DFT results

isolated slab with 5 metal-atom layers built from bulk P21/c HfO₂ in the (1̄11) orientation, with 3 HCl taken up on each face per 44 Å² cell by r2SCAN+rVV10 (remark: the same calculation in HSE06 missed its lab check; sensitive to the arrangement of H; the k-mesh can miss a band edge) → bulk-referenced ionization potential (average of the two surfaces) 8.71 eV
free-standing (010) slab of nonpolar orthorhombic (Pbcn) ZrO₂ with 5 cation layers, indexed on a 5.0 × 5.6 × 5.2 Å cell, bare by r2SCAN+rVV10 (remark: the same calculation in HSE06 missed its lab check; the Pbcn crystal isn't quite a minimum; it may have no barrier to the lower form; only metastable; the k-mesh can miss a band edge) → bulk-referenced ionization potential on the side with the higher vacuum level 5.20 eV, ionisation energy from the bulk band edge (face with the lower vacuum level) 5.17 eV